Computed values

monoclinic HfO2, Nb-Sc pair (Nb_Hf–Sc_Hf), charge +1, spin 1/2, about C1 symmetry, nucleus: Nb with 7 O at 1.88 to 2.28 Å, part of the defect, 4.27 Å from the atom with the most spin by DFT-HSE06 (remark: transition-metal guests' couplings missed their lab check) => ⁹³Nb HFC principal value (smallest in magnitude) -0.03 MHz, principal component of A(⁹³Nb) with the second-largest absolute value 0.26 MHz, ⁹³Nb principal hyperfine coupling constant of largest magnitude 0.49 MHz, core-polarisation contribution to A_iso(⁹³Nb) 0.04 MHz
CH3* on Al-terminated RuAl(100) at a preadsorbed EtCp coverage of 2.5 nm⁻², surface cell area 1.61 nm² by optB88-vdW//rev-vdW-DF2 (remark: the same calculation in rev-vdW-DF2 missed its lab check on clean surfaces; the layer rearranges into a higher form than its reference, and a lower one may exist; the search may have missed a lower arrangement of the layer; the clean surface's cell may differ in width) => shift in adsorption energy vs. the clean surface (positive if weaker) 0.31 eV
GaN, Cd-Sc pair (Cd_Ga–Sc_Ga), charge 0, spin 1/2, about Cs symmetry, nucleus: Sc with 4 N at 2.04 to 2.07 Å, part of the defect, 5.2 Å from the atom with the most spin by r2SCAN on HSE06 geometries => spin-up minus spin-down electron count in the atom's Voronoi cell 0.007 electrons
Ga substituting for As near the interface of HfO2 on GaAs(110), site 3.1 Å inside GaAs from interface 1, where the upper (110) face of GaAs meets HfO2, with 4 Ga nearest neighbours by DFT-HSE06 (remark: one site in one model; includes a wider rearrangement of the stack; not converged with the cell's size; this method missed its lab check) => energy of the +2/0 transition level relative to the valence-band edge of GaAs 0.19 eV, Ec − E(+2/0), GaAs 1.06 eV, Et − Ev (+2/0), a-HfO2 3.64 eV, (+2/0) charge transition level below the CBM of amorphous HfO2 1.92 eV
Ta [#229], randomly placed Pd atoms on Ta sites, concentration of 12.0 per 100 host sites by r2SCAN on PBEsol geometries => N(EF) 0.88 states/(eV atom)
InGaZnO4 [#10], Mg-F pair (Mg_Zn–F_i), cation-ordered cell, M = 2 μB at charge +1, M = 1 μB at charge 0, metastable structure in charge state 0 by HISS (remark: the same atoms are lower as another defect; the spin is unsure; from an extrapolated curve; such values missed their lab check) => reorganization energy in charge state +1, from the optimized geometry of charge state 0 1.36 eV, Huang-Rhys parameter for charge state +1, from the relaxed geometry of charge state 0 47
carbon-depositing step CHCHCHC* → CHCHCH* + C* on the (100) face of rhodium by RPBE//rev-vdW-DF2 => activation energy from the adsorbed reactant 0.77 eV
amorphous In-Ga-Zn oxide (In:Ga:Zn = 1:2:1), In atom (with a share of the trapped electrons; neighbours O at 2.20, 2.31, 2.38 and 2.39 Å; nearest metal Zn at 2.74 Å; 3.99 Å from the defect) at interstitial H (charge -1; as a hydroxyl; nearest metals Zn at 2.5 Å, Ga at 2.5 Å, Ga at 2.6 Å, Zn at 2.9 Å and Ga at 3.1 Å) by LAK ΔSCF on r2SCAN geometries (remark: not checked against measurements; a learned potential made the glass; it may ionize in a larger cell; metals trap two of the electrons, and in HSE06 such forms are almost never as stable as charge +1; includes a lasting rearrangement of the glass; without the cell's charged background, about 0.2 eV higher per unit of positive charge) => ΔEB(In 3d) with respect to the pristine-film In average -0.68 eV
amorphous gallium zinc oxide with an atomic Ga:Zn ratio of 5:1, O vacancy holding one H (charge 0; as H on metal; the missing O was bonded to 2 Ga and 1 Zn; nearest metals Ga at 1.8 Å, Zn at 2.0 Å, Ga at 2.2 Å, Ga at 2.6 Å and Ga at 2.8 Å) by LAK on r2SCAN geometries (remark: not checked against measurements; a learned potential made the glass; it may ionize in a larger cell; this form is never the stable one in HSE06) => standard deviation of the full EPR spectrum due to In, Ga and H hyperfine splittings 73.7 mT, second-moment width √M2 of the full In, Ga and H ESR hyperfine envelope omitting the nucleus with the largest share of M2 17.5 mT, spin-density participation ratio normalised to a cell of about 170 atoms 0.042
antipolar Hf0.5Zr0.5O2 (orthorhombic, Pbca, No. 61) with cation-site occupancies of 6.25% Al and 3.12% Ti and a compensating O-site vacancy fraction of 1.56%, no applied stress, one SQS realization with cell contents Zr15Hf14Al2TiO63 by DFT-r2SCAN (remark: not checked against measurements) => relative energy (polar Pca2_1 phase = 0) 3.5 meV per formula unit
dimerized (100) surface of Si0.5Ge0.5 with (2×1) periodicity and one chlorine atom adsorbed on each dimer atom, F atom (in FN; bonded to N) of reacted NF3 (split into FN (on Ge and Si), F (on Si) and F (on Ge)), coverage = 0.82/nm2 by r2SCAN ΔSCF on r2SCAN+rVV10 geometries (remark: not checked against measurements; one random arrangement of the alloy; other products may be lower) => ΔBE_initial(F 1s) vs. F bonded to N in NF3(g) -0.41 eV
(111)-oriented bixbyite In2O3 with a clean surface, ligand transfer O* + NbF5 → O-NbF4* + F*, which hands F to a top In atom (originally bonded to 5 O), 1.78 nm² surface cell by HSE06-D3(BJ)//r2SCAN+rVV10 (remark: not checked against measurements; a halogen has also taken the site of a surface O) => reaction energy ΔE = E(product) − E(separated reactants), most favorable site found -2.14 eV
V2N [#162], Na diffusion via vacancies, on the V sublattice, in a pair with one V vacancy by optB86b-vdW on r2SCAN geometries (remark: not checked against measurements; activation energies built on it missed their lab check) => barrier to long-range 3D migration 3.18 eV, E_saddle,max (solute hops) − E_min (solute–vacancy pair) 1.57 eV
Se-site I in free-standing InSe single layer by rev-vdW-DF2 (remark: such values missed their lab check) => ε(+1/−1) − Ev 1.44 eV, Ec − ε(+1/−1) 0.02 eV, Fermi-level position of the +1/-1 charge-state transition, with the vacuum level as zero -4.72 eV
2H-MoTe2 (P63/mmc) substitutionally doped with zirconium to 5.4×10²⁰ cm⁻³ (4.17% of the molybdenum sites), 3D bulk layered phase, charge-neutral ordered dopants, undoped r2SCAN+rVV10 cell, mm2 dopant site, no spin-orbit by r2SCAN on r2SCAN+rVV10 geometries (remark: not checked against measurements; another form is close in energy, and other methods may prefer it; its carriers are neither clearly free nor bound; the valence band edge is ill-defined) => calculated mean in-gap impurity-band position ⟨EIB⟩ − E_VBM (minority spin) 0.18 eV, calculated bottom of the dopant-induced minority-spin band in the bandgap, referenced to the top of the valence band 0.13 eV, calculated energy above Ev of the top of the minority-spin impurity band in the band gap 0.26 eV, minority-spin in-gap impurity band filling 2 %, in-gap IB weight on Zr (minority spin, ↓) 8 %, fraction of the minority-spin in-gap impurity band localized on the nearest neighbors of Zr 8 %
CaF2 [#225], Ca vacancy, net spin moment: 1 μB for charge -1, 0 μB for charge -2 by HISS (remark: such values missed their lab check) => reorganization energy in charge state -1, from the optimized geometry of charge state -2 1.93 eV, reorganization energy in charge state -2, from the optimized geometry of charge state -1 4.05 eV
wurtzite AlN [P63mc], Mg on Al's site next to a vacancy of N, charge -1, spin 1/2, about Cs symmetry, nucleus: Al with 3 N at 1.90 Å, with the most spin by r2SCAN on HSE06 geometries (remark: the sign means little, as η is near 1) => quadrupole coupling constant CQ(²⁷Al) 2.73 MHz
gaseous ScH(tBu)2⁺, doublet, cation of: bis(tert-butyl)hydridoscandium by ωB97X-D3(BJ) => lowest Hirshfeld spin population on one tert-butyl ligand 0.01, highest Hirshfeld spin population on one tert-butyl ligand 0.87
Nb2O5 glass, reaction Nb-O + H2 → Nb-H + H-O of one molecule with one Nb-O bond, single typical site: bond length 1.86 Å, Nb under attack with 6 O neighbors, departing O with 2 Nb neighbors and a bond angle of 145° by r2SCAN+rVV10 (remark: this method missed its lab check on reaction energies; a learned potential made the glass; other bonds change too; the search is unsure in glasses with a metal; reducing the cations instead may be far more favourable; the attacked bond doesn't fully break) => overall reaction energy from the free gas molecule and guest-free glass to the product (negative if downhill) 0.91 eV
the gas-phase protolysis WO(NH2)3F + NH3 → WO(NH2)4 + HF by transition-state theory with Eckart tunneling on PW6B95-D3(BJ)//ωB97X-D3(BJ) (remark: the same calculation in ωB97M-V missed its lab check on rates) => log₁₀ of the rate coefficient in cm³ molecule⁻¹ s⁻¹ at 100 °C in the high-pressure limit -25.7, log₁₀ of the rate coefficient in cm³ molecule⁻¹ s⁻¹ at 200 °C in the high-pressure limit -22.5, log₁₀ of the rate coefficient in cm³ molecule⁻¹ s⁻¹ at 300 °C in the high-pressure limit -20.7, log₁₀ of the rate coefficient in cm³ molecule⁻¹ s⁻¹ at 400 °C in the high-pressure limit -19.5
amorphous In-Ga oxide (In:Ga = 1:5), O atom (bonded to 3 Ga; 3.75 Å from the defect) at an O vacancy (charge +2; the missing O was bonded to 3 Ga; nearest metals Ga at 2.1 Å, Ga at 2.3 Å, Ga at 2.7 Å, Ga at 2.7 Å and Ga at 3.8 Å) by HSE06 on r2SCAN geometries (remark: such values missed their lab check; a learned potential made the glass) => oxygen-17 quadrupolar coupling C_Q 4.14 MHz
amorphous SiO2 with 4.1 OH per nm², reaction O-H* + O-Ni(acac)* → (O)2Ni* + Hacac (later ligand exchange; following O-H* + Ni(acac)2 → O-Ni(acac)* + Hacac; the grafted Ni is bonded to one O, one OH and one Si of the surface), 1.45 nm² cell by HSE06-D3(BJ)//r2SCAN+rVV10 (remark: not checked against measurements; a second program differs on some of this step's energies; a structure isn't fully relaxed; one patch of a glass that a learned potential made) => ΔEr to the adsorbed product state, prior to desorption 0.87 eV
amorphous In-Zn oxide (In:Zn = 2:1), O atom (bonded to 1 In and 2 Zn; 3.46 Å from the defect) at an O vacancy with one H 2.8 Å away (charge -1; as H on metal; the missing O was bonded to 3 In; the metals nearest to the vacant site are In at 1.4 Å, Zn at 2.0 Å, Zn at 2.4 Å, In at 2.5 Å and Zn at 3.2 Å) by DFT-r2SCAN (remark: not checked against measurements; a learned potential made the glass; the structure isn't a minimum in HSE06; it may ionize in a larger cell; metals trap two of the electrons, and in HSE06 such forms are almost never as stable as charge +1; without the cell's charged background, about 0.2 eV higher per unit of positive charge; with the core hole its sign may differ) => initial-state O 1s core-level binding energy shift relative to the O average in the defect-free film -0.11 eV, initial-state O 1s core-level binding energy shift relative to the same atom in the defect-free structure 0.18 eV
gaseous NiCl2(OMe2), name: dichloro(dimethyl ether)nickel by CCSD(T)//ωB97X-D3(BJ) (remark: not checked against measurements; a ground state's spin is unsure) => AIE 9.84 eV